Simulation summary

LDA predicts that CaAl2Cu4 (I4/mmm) has a formation energy of -0.26 eV per atom.

optB88-vdW predicts that PtZnIn2 (P63/mmc) has a density of states within about 0.2 eV of the Fermi level of 0.447 states/eV per atom.

PET-OMat-S (machine-learned potential) predicts that SrPtGa2 (R-3m) has a formation energy of -0.68 eV per atom.

LDA predicts that PNO (Cc) (+3% biaxial strain in the (001) plane, other dimensions held) has an energy relative to the unstrained cell of 6.655 meV/atom and a mean in-plane stress, positive in tension of 2.862 GPa.

SevenNet-l3i5 (machine-learned potential) predicts that MgIn2HfO6 (R3) has a bulk modulus of 150 GPa.

r2SCAN gives Y6AsPSe4 (C2/m) a density of states within about 0.4 eV of the Fermi level of 0.400 states/eV per atom, a highest zone-centre vibration of the computed cell of 307.4 cm⁻¹ and an energy of mixing from Y3PSe2 and Y3AsSe2 in the P-3m1 structure of 0.335 meV/atom.

rev-vdW-DF2 predicts that Y2ZrP3 (I4/mmm) (+1% biaxial strain in the (001) plane) has a volume of 21.2 Å³ per atom.

PBEsol gives Au2AgIn (I-4m2) a bulk modulus of 128 GPa.

HSE06 gives In3AlSbAs3 (Pm) a volume of 28.5 Å³ per atom.

SOGGA predicts that CaAuSi2 (P63/mmc) has a volume of 19.5 Å³ per atom.

r2SCAN predicts that K2TlVSe4 (I-42m) (at 0.5 GPa) has a change in volume of -2.445 %.

PET-OMAD-S (machine-learned potential) gives ordered InAs0.25Sb0.75 (P-4m2) a shear modulus (Hill average) of 20.34 GPa, a Young's modulus (Hill average) of 52.77 GPa, an elastic constant C11 of 74.70 GPa, an elastic constant C12 of 18.48 GPa, an elastic constant C13 of 35.87 GPa and an elastic constant C33 of 60.34 GPa.

LDA predicts that Cd2STe (Pmn21) (at 2 GPa) has a lowest optical phonon at the zone centre (negative if imaginary) of 22.11 cm⁻¹.

r2SCAN predicts that CuAl3As2Se2 (P-4m2) (remark: doubtful) has a mean electron effective mass of 0.44 electron masses.

r²SCAN+SOC gives Ti2AgAl3 (Cmmm) a formation energy of -0.37 eV per atom.

r²SCAN+rVV10 predicts that IrCu3 (Pm-3m) has a formation energy of 0.11 eV per atom.